Simulation summary

At the PBEsol level, Mg2Cd2ZnTe5 (#160) shows a stiffness matrix element C13 of 27.26 GPa, a stiffness matrix element C33 of 67.24 GPa, a stiffness matrix element C44 of 11.82 GPa, a Poisson's ratio (Hill) of 0.344, a polycrystalline P-wave velocity of 3.437 km s⁻¹ and a transverse sound velocity v_t of the polycrystalline aggregate of 1.675 km s⁻¹.

According to LDA, TaS2H (#160) has a stiffness matrix element C13 of 10.41 GPa, a stiffness matrix element C33 of 44.23 GPa, a stiffness matrix element C44 of 15.12 GPa and a Poisson's ratio (Hill) of 0.228.

At the rVV10 level, Pb3Bi2Se6 (#166) shows a stiffness matrix element C13 of 30.60 GPa, a stiffness matrix element C33 of 56.02 GPa, a stiffness matrix element C44 of 32.06 GPa and a Poisson's ratio (Hill) of 0.263.

According to PBEsol, Ba2ZrSnN4 (#82) has a stiffness matrix element C13 of 71.51 GPa, a stiffness matrix element C33 of 69.34 GPa, a stiffness matrix element C44 of 34.26 GPa, a Poisson's ratio (Hill) of 0.352, a polycrystalline P-wave velocity of 4.428 km s⁻¹ and a transverse sound velocity v_t of the polycrystalline aggregate of 2.118 km s⁻¹.

At the PBEsol level, Hf2RuRh (#123) shows a stiffness matrix element C13 of 173.0 GPa, a stiffness matrix element C33 of 255.7 GPa, a stiffness matrix element C44 of 72.05 GPa, a direction-averaged ω_p of 5.245 eV, a free-carrier plasma energy in the ab plane of 5.204 eV and a free-carrier plasma energy in the c direction of 5.327 eV.

According to GAM, Zn2SeTe (P3m1) has a stiffness matrix element C13 of 18.99 GPa, a stiffness matrix element C33 of 83.86 GPa, a stiffness matrix element C44 of 19.18 GPa, a Poisson's ratio (Hill) of 0.263, a polycrystalline P-wave velocity of 3.727 km s⁻¹ and a transverse sound velocity v_t of the polycrystalline aggregate of 2.114 km s⁻¹.

At the SOGGA11 level, SrBeSbH (#156) shows a stiffness matrix element C13 of 17.92 GPa, a stiffness matrix element C33 of 69.47 GPa, a stiffness matrix element C44 of 33.77 GPa, a Poisson's ratio (Hill) of 0.178, a polycrystalline P-wave velocity of 4.460 km s⁻¹ and a transverse sound velocity v_t of the polycrystalline aggregate of 2.792 km s⁻¹.

According to PBEsol, SrRhO6I (P312) has a stiffness matrix element C13 of 57.96 GPa, a stiffness matrix element C33 of 110.3 GPa, a stiffness matrix element C44 of 42.18 GPa, a Poisson's ratio (Hill) of 0.304, a polycrystalline P-wave velocity of 5.466 km s⁻¹ and a transverse sound velocity v_t of the polycrystalline aggregate of 2.899 km s⁻¹.

At the PBEsol level, ZnSiN2 (#160) shows a stiffness matrix element C13 of 97.01 GPa, a stiffness matrix element C33 of 371.0 GPa, a stiffness matrix element C44 of 76.86 GPa, a Poisson's ratio (Hill) of 0.286, a polycrystalline P-wave velocity of 8.014 km s⁻¹ and a transverse sound velocity v_t of the polycrystalline aggregate of 4.385 km s⁻¹.

According to HISS+SOC, Ba2Ag2SeTeH2 (#99) has a stiffness matrix element C13 of 30.20 GPa, a stiffness matrix element C33 of 39.33 GPa, a stiffness matrix element C44 of 28.88 GPa, a Poisson's ratio (Hill) of 0.268, a polycrystalline P-wave velocity of 3.310 km s⁻¹ and a transverse sound velocity v_t of the polycrystalline aggregate of 1.864 km s⁻¹.

At the rVV10 level, VWSe3Te (#156) shows a stiffness matrix element C13 of 12.78 GPa, a stiffness matrix element C33 of 53.17 GPa, a stiffness matrix element C44 of 11.20 GPa, a highest spin moment of any atom of 0.853 μB and a Poisson's ratio (Hill) of 0.259.

According to PBEsol, Li2ZnGeTe4 (#82) has a stiffness matrix element C13 of 25.79 GPa, a stiffness matrix element C33 of 39.51 GPa, a stiffness matrix element C44 of 17.28 GPa, a Poisson's ratio (Hill) of 0.326, a polycrystalline P-wave velocity of 3.071 km s⁻¹ and a transverse sound velocity v_t of the polycrystalline aggregate of 1.560 km s⁻¹.

According to HSE06, BaMgTl2Cl6 (#148) has a stiffness matrix element C13 of 13.85 GPa, a stiffness matrix element C33 of 25.80 GPa, a stiffness matrix element C44 of 8.77 GPa, a Poisson's ratio (Hill) of 0.334, a polycrystalline P-wave velocity of 2.737 km s⁻¹ and a transverse sound velocity v_t of the polycrystalline aggregate of 1.365 km s⁻¹.

At the PBEsol level, LaMn2AlGaB (P4mm) shows a stiffness matrix element C13 of 61.12 GPa, a stiffness matrix element C33 of 194.8 GPa, a stiffness matrix element C44 of 92.91 GPa, a highest spin moment of any atom of 1.287 μB, a Poisson's ratio (Hill) of 0.210 and a polycrystalline P-wave velocity of 6.181 km s⁻¹.

According to PBEsol, Cs2LiInCl6 (#164) has a stiffness matrix element C13 of 3.77 GPa, a stiffness matrix element C33 of 36.71 GPa, a stiffness matrix element C44 of 2.09 GPa and a Poisson's ratio (Hill) of 0.316.

According to PBEsol, InGa4N5 (#160) has a stiffness matrix element C13 of 87.84 GPa, a stiffness matrix element C33 of 365.0 GPa, a stiffness matrix element C44 of 73.36 GPa, a Poisson's ratio (Hill) of 0.282, a theoretical Vickers hardness (H_v, empirical model) of 13.32 GPa and a polycrystalline P-wave velocity of 6.771 km s⁻¹.

At the vdW-DF-cx level, CsZnAs (#194) shows a stiffness matrix element C13 of 11.93 GPa, a stiffness matrix element C33 of 54.62 GPa, a stiffness matrix element C44 of 17.65 GPa, a Poisson's ratio (Hill) of 0.224, a polycrystalline P-wave velocity of 3.589 km s⁻¹ and a transverse sound velocity v_t of the polycrystalline aggregate of 2.141 km s⁻¹.

According to vdW-DF3-opt1, VPd2Cu (#123) has a stiffness matrix element C13 of 159.2 GPa, a stiffness matrix element C33 of 257.9 GPa, a stiffness matrix element C44 of 104.1 GPa, a Poisson's ratio (Hill) of 0.330, a polycrystalline P-wave velocity of 5.420 km s⁻¹ and a transverse sound velocity v_t of the polycrystalline aggregate of 2.733 km s⁻¹.

At the r²SCAN level, AgAu2In (P4/mmm) shows a stiffness matrix element C13 of 113.5 GPa, a stiffness matrix element C33 of 128.6 GPa, a stiffness matrix element C44 of 40.35 GPa, a Poisson's ratio (Hill) of 0.435, a polycrystalline P-wave velocity of 3.096 km s⁻¹ and a transverse sound velocity v_t of the polycrystalline aggregate of 1.047 km s⁻¹.

According to PBEsol, Mg3Zn2Se5 (I-4m2) has a stiffness matrix element C13 of 46.23 GPa, a stiffness matrix element C33 of 71.57 GPa, a stiffness matrix element C44 of 24.40 GPa, a Poisson's ratio (Hill) of 0.346, a polycrystalline P-wave velocity of 4.418 km s⁻¹ and a transverse sound velocity v_t of the polycrystalline aggregate of 2.145 km s⁻¹.

At the PBEsol level, Ti3MnFe2 (#123) shows a stiffness matrix element C13 of 109.2 GPa, a stiffness matrix element C33 of 394.0 GPa, a stiffness matrix element C44 of 66.64 GPa, a highest spin moment of any atom of 0.450 μB, a Poisson's ratio (Hill) of 0.308 and a polycrystalline P-wave velocity of 6.838 km s⁻¹.

According to PBEsol, CaLaAsTe (#160) has a stiffness matrix element C13 of 35.84 GPa, a stiffness matrix element C33 of 77.59 GPa, a stiffness matrix element C44 of 38.31 GPa, a Poisson's ratio (Hill) of 0.251, a polycrystalline P-wave velocity of 4.190 km s⁻¹ and a transverse sound velocity v_t of the polycrystalline aggregate of 2.416 km s⁻¹.

At the rev-vdW-DF2 level, PSeCl (#160) shows a stiffness matrix element C13 of 12.04 GPa, a stiffness matrix element C33 of 39.49 GPa, a stiffness matrix element C44 of 8.04 GPa and a Poisson's ratio (Hill) of 0.276.

At the PBEsol level, PdAuSb2 (#164) shows a stiffness matrix element C13 of 75.15 GPa, a stiffness matrix element C33 of 188.1 GPa, a stiffness matrix element C44 of 18.42 GPa, a direction-averaged ω_p of 6.402 eV, a free-carrier plasma energy in the ab plane of 6.693 eV and a free-carrier plasma energy in the c direction of 5.775 eV.